DFT results

HSE06 ΔSCF on r2SCAN+rVV10 geometries gives an I atom (bonded to 2 Zr of the surface) of reacted TiI4 (split into I3Ti (on O and Zr) and I (on Zr)) on bare monoclinic ZrO2(-111) (coverage 0.75 per nm²) (remark: not checked against measurements; other products may be lower) a core-level I 3d5/2 binding-energy shift (relative to I bonded to Ti in gaseous titanium tetraiodide) of -2.28 eV.